DFT results

Al2Sc in No. 227, Sc monovacancy / RPBE + transition-state theory with r2SCAN vibrations (remark: the same calculation in r2SCAN missed its lab check on diffusion in compounds) / base-10 logarithm of the defect diffusivity in cm²/s at 300 °C -9.5
ordered PbZr0.5Ti0.5O3 in No. 160, Zr-site Cu / DD-RSH-CAM (remark: this charge state isn't settled) / d_min(Cu–O), q = +3 1.92 Å / magnitude of the Cu displacement from its lattice site for defect charge +3 0.47 Å / d_min(Cu–O), q = -2 1.97 Å / magnitude of the Cu displacement from its lattice site for defect charge -2 0.23 Å / d_min(Cu–O), q = -3 1.83 Å / magnitude of the Cu displacement from its lattice site for defect charge -3 1.07 Å
gaseous CH2F2, name: difluoromethane / binary-encounter-Bethe (BEB) theory on Hartree-Fock orbitals with an ωB97M-V threshold (remark: not checked against measurements; its ionization threshold is unsure) / electron impact energy at maximum σ_ion 112 eV
gaseous SiH3(nBu), name: butylsilane / binary-encounter-Bethe (BEB) theory on Hartree-Fock orbitals with an ωB97M-V threshold (remark: not checked against measurements) / peak electron-impact total ionization cross section (TICS) 14.9 Å² / electron impact energy at maximum σ_ion 71 eV
mono-H-terminated Si(100)-(2×1) (one H bonded to each dimer atom), etch step (*Si)2(*SiH)GeH + H(g) → (*Si)(*SiH)GeH2 + *Si• (H• breaking the Ge-Si back bond, from the Ge side; Ge in place of the reacting Si atom), 1.18 nm² cell / r2SCAN+rVV10 / length of the newly formed Ge-H bond in the product 1.55 Å
parallel bilayer InSe with AbbA BccB stacking, sites lettered from the bottom, anions in capitals / rev-vdW-DF2 (remark: not checked against measurements; sensitive to the choice of valence shells) / interlayer distance between facing atomic planes 3.014 Å
uncovered (0001) face of ruthenium, surface Ru atom (bonded to 9 Ru, and to F of the adsorbate; level with the adsorbate-free surface's top heavy atom) beside intact adsorbed SiMe3F, coverage 0.99 per nm² / r2SCAN on r2SCAN+rVV10 geometries (remark: at best metastable, as a reacted form is lower) / Bader atomic charge q(Ru) in the electronic ground state 0.09 e / Bader charge of Ru with the core hole (hole charge included) -0.19 e
c-boron nitride, C-vacancy pair (C_N–V_N), in its lowest form at each charge / r2SCAN meta-GGA (remark: not checked against measurements) / P_min (q = 0), lowest principal value of the elastic dipole tensor Pij (P > 0 for expansion) 0.4 eV / median of the three elastic dipole tensor eigenvalues for the defect with charge 0 (positive when the crystal tends to expand) 1.5 eV / maximum eigenvalue of the elastic dipole tensor Pij for q = 0 (positive = expansive) 4.7 eV